Formula, Symmetry, Functional, Remark, Result
tetragonal LiIn2AsS2, I-4m2, HSE12, -, calculated energy gap 1.8 eV
rhombohedral Sn3S, R-3c, PET-OMat-S (machine-learned potential), without LO-TO splitting, maximum zone-center phonon frequency (no LO-TO splitting) 160 cm-1